Simulation summary

PBE0-D3(BJ)//ωB97X-D3(BJ) run on gas-phase dissociative ionization e⁻ + BMe(OH) → BMe + OH⁺ + 2 e⁻ (remark: not checked against measurements) finished: thermochemical threshold at 0 K = 18.32 eV